Simulation summary

Within DFT (r2SCAN), CaF2-type CoSi<sub>2</sub> ((001)-plane biaxial strain: +1.2%) is found to have a minimum optical phonon frequency ω<sub>min</sub> at the Γ point (imaginary modes negative) of 323.9 cm-1.

NiAgCuAl in F-43m was studied in EAM (force field), where its minimum optical phonon frequency ω<sub>min</sub> at the Γ point (imaginary modes negative) equals 140.6 cm-1.

Within PET-OMAD-S+D3(BJ) (machine-learned potential), BiSbSeTe<sub>2</sub> in R3m ((0001)-plane biaxial strain: +0.75%) is found to have a minimum optical phonon frequency ω<sub>min</sub> at the Γ point (imaginary modes negative) of 49.96 cm-1.

WO<sub>3</sub> in Pm-3m ((110)-plane biaxial strain: -0.75%) was studied in DFT-PBEsol (remark: doubtful), where its minimum optical phonon frequency ω<sub>min</sub> at the Γ point (imaginary modes negative) equals -309.1 cm-1.

Within DFT-PBE, LiGaF<sub>4</sub> in P-43m is found to have a minimum optical phonon frequency ω<sub>min</sub> at the Γ point (imaginary modes negative) of 127.4 cm-1.

Within PET-OMAD-S (machine-learned potential), Na3LiI4 in P-43m is found to have a minimum optical phonon frequency ω<sub>min</sub> at the Γ point (imaginary modes negative) of 21.23 cm-1.

Within DFT-PBEsol, ordered Ga<sub>0.5</sub>Al<sub>0.5</sub>As<sub>0.5</sub>Sb<sub>0.5</sub> in R3m ((0001)-plane biaxial strain: +2.4%) is found to have a minimum optical phonon frequency ω<sub>min</sub> at the Γ point (imaginary modes negative) of 49.86 cm-1.

Within PET-MAD-S 1.6 (machine-learned potential), SrCd<sub>2</sub>As<sub>2</sub> in P-3m1 ((0001)-plane biaxial strain: +1.2%) is found to have a minimum optical phonon frequency ω<sub>min</sub> at the Γ point (imaginary modes negative) of 60.65 cm-1.

Within DFT-PBE, TiTa in Cmmm (under uniaxial strain of +1.2% in the [100] direction) is found to have a minimum optical phonon frequency ω<sub>min</sub> at the Γ point (imaginary modes negative) of -38.12 cm-1.

Bi3SbSe6 in R-3m was studied in PBE+D3(BJ), where its minimum optical phonon frequency ω<sub>min</sub> at the Γ point (imaginary modes negative) equals 41.38 cm-1.

Within PET-MAD-S 1.6 (machine-learned potential), BiSb<sub>3</sub>Se<sub>2</sub>Te<sub>4</sub> in Imm2 is found to have a minimum optical phonon frequency ω<sub>min</sub> at the Γ point (imaginary modes negative) of -27.70 cm-1.

cassiterite (SnO<sub>2</sub>) was studied in MACE-MPA-0+D3(BJ) (machine-learned potential), where its minimum optical phonon frequency ω<sub>min</sub> at the Γ point (imaginary modes negative) equals 99.14 cm-1.